Simulation summary

Ni₂LuGe₂ (space group I4/mmm) by PBE -> volumetric mass density 9.156 g cm⁻³, mean nearest-neighbor separation 2.499 Å, unit-cell parameter a 4.031 Å, lattice constant c 9.770 Å, mean distance d_avg of the 16 nearest atoms from the Lu site 3.138 Å